r²SCAN+rVV10 run on BaHfS3 [Pnma] finished: density ρ = 5.62 g/cm3, energy above the lowest-energy combination of other phases = -28 meV per atom, atomization energy per atom = 5.79 eV/atom
PBEsol, harmonic run on MgAlF₅ [Immm] finished: PBEsol frequency of the lowest zone-center optical mode (imaginary given as negative) = 56 cm⁻¹, GGA-PBEsol frequency of the top Gamma-point phonon excluding the LO shift = 745 cm⁻¹, lowest phonon frequency at cell-doubling q-points (PBEsol, negative if imaginary) = -71 cm⁻¹, most negative phonon frequency (PBEsol, 0 if no imaginary modes) = -71 cm⁻¹, ω_max (PBEsol phonons) = 830 cm⁻¹